First-principles data

In₂NiSn (space group P4/mmm, No. 123) was studied in PBE, where its calculated density equals 7.987 g/cm3, its nearest-neighbor distance averaged over all atoms equals 2.855 Å, its unit cell dimension a equals 3.166 Å, its c-axis length equals 8.440 Å and its average distance from the Ni site to its 12 nearest neighbors equals 2.890 Å. NaCuBr2 (space group P4/mmm) was studied in PBE, where its calculated density equals 4.447 g/cm3, its nearest-neighbor distance averaged over all atoms equals 2.837 Å, its unit cell dimension a equals 4.027 Å, its c-axis length equals 5.674 Å and its average distance from the Br site to its 6 nearest neighbors equals 2.844 Å. Within LDA, ordered Al₀.₅In₀.₅Sb (space group F-43m, No. 216) is found to have a calculated density of 5.218 g/cm3, a nearest-neighbor distance averaged over all atoms of 2.682 Å and a unit cell dimension a of 12.52 Å. Within PBE, InCrO₃ (space group Pna2₁, No. 33) (spins alternating (010) planes) is found to have a calculated density of 6.632 g/cm3 and a nearest-neighbor distance averaged over all atoms of 2.030 Å. Within PBE, TaBiP₂O₁₀ (space group Pm, No. 6) is found to have a calculated density of 5.265 g/cm3, a nearest-neighbor distance averaged over all atoms of 1.721 Å, a unit cell dimension a of 4.299 Å, a lattice parameter b of 3.733 Å, a c-axis length of 12.03 Å and a conventional unit-cell parameter β of 90.19 deg. Within PBEsol, LaScO3 (space group P3m1) is found to have a calculated density of 5.681 g/cm3, a nearest-neighbor distance averaged over all atoms of 2.180 Å, a unit cell dimension a of 3.680 Å, a c-axis length of 5.780 Å and an average distance from the La site to its 7 nearest neighbors of 2.446 Å. Experimentally, LaScO3 (perovskite, Pnma) has a density of 5.786 g/cm³ (from unit-cell volume). Al2PAs (space group P3m1) was studied in PBEsol, where its calculated density equals 3.065 g/cm3, its nearest-neighbor distance averaged over all atoms equals 2.395 Å, its unit cell dimension a equals 3.934 Å, its c-axis length equals 6.463 Å and its average distance from the Al site to its 4 nearest neighbors equals 2.414 Å. Within PBEsol, ZnAl2O4 spinel (space group Fd-3m) is found to have a calculated density of 4.598 g/cm3, a nearest-neighbor distance averaged over all atoms of 1.921 Å, a unit cell dimension a of 8.091 Å and an average distance from the Al site to its 6 nearest neighbors of 1.917 Å. In the lab, it shows a density of 4.55 g/cm³ (gahnite) and a = 8.1 Å (H1_1 (spinel type), diffraction). Within rVV10, WZrS₂Te₂ (space group P3m1, No. 156) is found to have a calculated density of 6.709 g/cm3, a nearest-neighbor distance averaged over all atoms of 2.635 Å, a unit cell dimension a of 3.572 Å, a c-axis length of 13.31 Å and an average distance from the Zr site to its 6 nearest neighbors of 2.740 Å. Within PBE, CdGeN2 (space group P21/c) is found to have a calculated density of 6.122 g/cm3, a nearest-neighbor distance averaged over all atoms of 1.969 Å, a unit cell dimension a of 5.914 Å, a lattice parameter b of 6.857 Å, a c-axis length of 5.714 Å and a conventional unit-cell parameter β of 93.88 deg. SnS (space group Cmce) was studied in rev-vdW-DF2, where its calculated density equals 4.970 g/cm3, its nearest-neighbor distance averaged over all atoms equals 2.635 Å, its unit cell dimension a equals 5.797 Å, its lattice parameter b equals 5.883 Å, its c-axis length equals 11.82 Å and its average distance from the S site to its 4 nearest neighbors equals 2.797 Å. Measurements on SnS (orthorhombic, Pnma) find a density of 5.08 g/cm³. Within r²SCAN, ZrTaSi2 (space group Pmc21) is found to have a calculated density of 8.350 g/cm3, a nearest-neighbor distance averaged over all atoms of 2.535 Å, a unit cell dimension a of 3.785 Å, a lattice parameter b of 10.28 Å, a c-axis length of 6.714 Å and an average distance from the Ta site to its 7 nearest neighbors of 2.673 Å. Within r²SCAN, Ge₃ZrO₈ (space group Cmmm, No. 65) is found to have a calculated density of 6.106 g/cm3, a nearest-neighbor distance averaged over all atoms of 1.961 Å, a unit cell dimension a of 7.924 Å, a lattice parameter b of 9.902 Å, a c-axis length of 3.030 Å and an average distance from the Ge site to its 8 nearest neighbors of 2.127 Å. Within PBE, WSi₂ (space group Fm-3m, No. 225) is found to have a calculated density of 7.801 g/cm3, a nearest-neighbor distance averaged over all atoms of 2.550 Å, a unit cell dimension a of 5.890 Å and a closest interatomic contact involving tungsten of 2.550 Å. As measured, WSi2 (I4/mmm) has a density of 9.8 g/cm³. Within rev-vdW-DF2, WHfSTe3 (space group P-3m1) is found to have a calculated density of 8.425 g/cm3, a nearest-neighbor distance averaged over all atoms of 2.699 Å, a unit cell dimension a of 3.605 Å, a c-axis length of 27.22 Å and an average distance from the Hf site to its 6 nearest neighbors of 2.715 Å. ordered ZnS₀.₂₅Se₀.₇₅ (space group Pmm2, No. 25) was studied in rev-vdW-DF2, where its calculated density equals 5.307 g/cm3, its nearest-neighbor distance averaged over all atoms equals 2.513 Å, its unit cell dimension a equals 3.615 Å, its lattice parameter b equals 3.630 Å, its c-axis length equals 12.65 Å and its Zn-site bond distance averaged over the first neighbor shell equals 2.588 Å. Within PBEsol, ordered MgS₀.₈Te₀.₂ (space group I-4m2, No. 119) is found to have a calculated density of 2.568 g/cm3, a nearest-neighbor distance averaged over all atoms of 2.489 Å, a unit cell dimension a of 4.134 Å, a c-axis length of 28.56 Å and an average distance from the Mg site to its 4 nearest neighbors of 2.516 Å. Within PBEsol, LiAuIn₂Se₄ (space group I-4, No. 82) is found to have a calculated density of 5.904 g/cm3, a nearest-neighbor distance averaged over all atoms of 2.550 Å, a unit cell dimension a of 5.984 Å, a c-axis length of 11.77 Å and an average distance from the Au site to its 4 nearest neighbors of 2.582 Å. Within PBEsol, GaGe (space group F-43m, No. 216) is found to have a calculated density of 5.115 g/cm3, a nearest-neighbor distance averaged over all atoms of 2.467 Å, a unit cell dimension a of 5.696 Å and an average distance from the Ga site to its 4 nearest neighbors of 2.467 Å. Within PBEsol, TiV₂MoN₄ (space group P-3m1, No. 164) (P-3m1 order with 18% unlike pairs) is found to have a calculated density of 6.979 g/cm3 and a nearest-neighbor distance averaged over all atoms of 2.070 Å. ordered Mg₀.₇₅Zn₀.₂₅Se (space group C2/m, No. 12) was studied in PBEsol, where its calculated density equals 4.765 g/cm3, its nearest-neighbor distance averaged over all atoms equals 2.681 Å, its unit cell dimension a equals 12.68 Å, its lattice parameter b equals 3.824 Å, its c-axis length equals 6.629 Å and its conventional unit-cell parameter β equals 99.95 deg. Within PBEsol, B2 PtAl (space group Pm-3m) is found to have a calculated density of 12.90 g/cm3, a nearest-neighbor distance averaged over all atoms of 2.648 Å, a unit cell dimension a of 3.058 Å and an average distance from the Pt site to its 8 nearest neighbors of 2.648 Å. As measured, PtAl (P213) has a density of 12.8 g/cm³ (X-ray). Within PBE, In2PSb (space group P-4m2) (P-4m2 order with 50% unlike pairs) is found to have a calculated density of 5.096 g/cm3, a nearest-neighbor distance averaged over all atoms of 2.692 Å, a unit cell dimension a of 4.455 Å and a c-axis length of 25.11 Å. hexagonal MgB₂ was studied in PBEsol, where its calculated density equals 2.682 g/cm3, its nearest-neighbor distance averaged over all atoms equals 2.008 Å, its unit cell dimension a equals 3.063 Å, its c-axis length equals 3.500 Å and its average distance from the Mg site to its 12 nearest neighbors equals 2.488 Å. In experiments on it, the density is 2.633 g/cm³ (AlB2 type, powder, calculated from lattice constants, X-ray) and a = 3.083, c = 3.521 Å. Within PBEsol, Mn4GaAlC2 (space group P-6m2) is found to have a calculated density of 6.650 g/cm3, a nearest-neighbor distance averaged over all atoms of 2.103 Å, a unit cell dimension a of 2.839 Å, a c-axis length of 12.18 Å and an average distance from the Mn site to its 3 nearest neighbors of 1.939 Å. Within PBEsol, ordered Sc₀.₆In₀.₄N (space group I4/mmm, No. 139) is found to have a calculated density of 6.120 g/cm3, a nearest-neighbor distance averaged over all atoms of 2.238 Å, a unit cell dimension a of 3.209 Å, a c-axis length of 22.90 Å and an average distance from the In site to its 6 nearest neighbors of 2.289 Å. Within PBEsol, LaFeAl₂O₆ (space group I-42m, No. 121) (remark: not the ground state) is found to have a calculated density of 5.733 g/cm3, a nearest-neighbor distance averaged over all atoms of 1.961 Å, a unit cell dimension a of 5.210 Å, a c-axis length of 7.356 Å and an average distance from the Fe site to its 8 nearest neighbors of 2.344 Å. ordered CsCdI₁.₅Br₁.₅ (space group R-3m, No. 166) was studied in PBEsol, where its calculated density equals 4.984 g/cm3, its nearest-neighbor distance averaged over all atoms equals 3.070 Å, its unit cell dimension a equals 8.070 Å, its c-axis length equals 19.69 Å and its average distance from the I site to its 2 nearest neighbors equals 2.938 Å. Within r²SCAN, Ge₂Sb₂S₅ (space group Cm, No. 8) is found to have a calculated density of 4.222 g/cm3, a nearest-neighbor distance averaged over all atoms of 2.485 Å, a unit cell dimension a of 12.28 Å, a lattice parameter b of 5.477 Å, a c-axis length of 8.613 Å and a conventional unit-cell parameter β of 131.8 deg. CuBiF₄ (space group R-3m, No. 166) was studied in r²SCAN, where its calculated density equals 6.869 g/cm3, its nearest-neighbor distance averaged over all atoms equals 2.295 Å, its unit cell dimension a equals 4.052 Å, its c-axis length equals 17.78 Å and its average distance from the Bi site to its 8 nearest neighbors equals 2.372 Å. LiAlZr₂Se₆ (space group Pmm2, No. 25) (at 2 GPa) was studied in PBEsol, where its calculated density equals 4.502 g/cm3, its nearest-neighbor distance averaged over all atoms equals 2.442 Å and its average distance from the Al site to its 4 nearest neighbors equals 2.398 Å. Rb2Mg2SbBi (space group P4mm) was studied in PBE, where its calculated density equals 4.244 g/cm3, its nearest-neighbor distance averaged over all atoms equals 3.244 Å, its unit cell dimension a equals 4.964 Å, its c-axis length equals 8.737 Å and its average distance from the Rb site to its 9 nearest neighbors equals 3.866 Å.